First-principles data

formula	case	method	mean length of its Al-Cl bonds to the surface (before the kick) [Å]	mean Al-Cl bond length within the group (before the kick) [Å]	total Bader charge of the group (before the kick) [e]	Bader charge of the kicked Al (before the kick) [e]	mean Bader charge of the Cl bonded to it (before the kick) [e]
initially clean Al(100) surface with Cl at a coverage of 18.9 × 10¹⁴ cm⁻²	recoil ejection of AlCl2 from the surface, kick along the outward normal to the group AlCl2 as a whole, which has 2 Al-Cl bonds to the surface and whose Al lies 1.30 Å below the highest atom, 1.27 nm² cell at 0 K	r²SCAN	2.26	2.06	0.82	2.37	-0.83